C2H12Al2N2 (space group P21/c, #14) | PET-MAD-S 1.6+D3(BJ) (machine-learned potential) | ΔE_f: -0.1 eV/atom